DFT results

| Compound | Space group | Case | Functional | Mean outward shift of the defect site's first shell of neighbours [Å] | Largest shift of a host atom [Å] |
|---|---|---|---|---|---|
| InGa7P8 | Amm2 | neutral vacant Ga site (VGa) (site 3 of 4), 32-atom supercell | r2SCAN meta-GGA | 0.021 | 0.068 |
| beta-KP2SbSe6 | - | neutral antisite Se on the Sb sublattice (SeSb), 40-atom supercell | HSE06 hybrid DFT | 0.018 | 0.211 |
| K2AuBr4 | P4/mmm | neutral vacant Br site (VBr), 28-atom supercell | r2SCAN meta-GGA | -0.148 | 0.381 |
| Pb3CdSn2Te6 | Pm | neutral vacant Te site (VTe) (next to 2 Cd, 2 Pb and 2 Sn), 24-atom supercell | GGA-PBEsol | -0.048 | 0.350 |
| Pd2NiZn | P4/mmm | neutral vacant Ni site (VNi), 32-atom supercell | GGA-PBEsol | -0.054 | 0.078 |
| KCuTe | P-6m2 | neutral vacant Cu site (VCu), 24-atom supercell | r2SCAN meta-GGA | -0.009 | 0.097 |
| Ba2SnBiO6 | Fm-3m | neutral vacant Ba site (VBa), 40-atom supercell | r2SCAN meta-GGA | 0.147 | 0.149 |
| MgCr6P4 | P-6m2 | neutral antisite Cr on the P sublattice (CrP) (6-fold site), 33-atom supercell | GGA-PBEsol | 0.026 | 0.061 |